With r²SCAN+rVV10, we obtain for a free-standing (010) slab of antipolar orthorhombic (Pbca) HfO2 with 6 cation layers (Miller indices referred to a 10.0 × 5.2 × 5.0 Å cell, 2 HF adsorbed per 50 Å² surface cell on each side) (remark: not checked against measurements) a mean cation q_Bader (cation layer 1 from the surface, two-face average) of 2.66 e, a mean cation q_Bader (cation layer 2 from the surface, two-face average) of 2.66 e and a mean cation q_Bader (cation layer 3 from the surface, two-face average) of 2.66 e. With r²SCAN+rVV10, we obtain for a substrate-free Hf0.5Zr0.5O2 film with a thickness of 8 cation layers, cut parallel to the (110) plane of the polar Pca21 crystal (polar axis: c, cation order: alternating Hf/Zr planes, added O (as peroxide): 1 per face per 37 Å² cell) (remark: not checked against measurements) a mean cation q_Bader (cation layer 1 from the surface, two-face average) of 2.62 e, a mean cation q_Bader (cation layer 2 from the surface, two-face average) of 2.66 e, a mean cation q_Bader (cation layer 3 from the surface, two-face average) of 2.68 e and a mean cation q_Bader (cation layer 4 from the surface, two-face average) of 2.67 e.